Computed values

Formula	Space group	System	Method	Result
In2SbP	P-4m2	(100) surface, ending in InSb over InP and, on the other side, ending in InP over InSb	r²SCAN+rVV10	γ_avg 0.62 J m-2; isotropic part of the mean tensile surface stress 0.4 N/m
Al₃GaN₄	Pm	N-on-Al antisite, 1b lattice site, (x, y, z) = (1.0, 0.5, 0.5), growth limit where this defect forms most easily	r²SCAN with HSE06 band edges	formation energy with the Fermi level at midgap 8.98 eV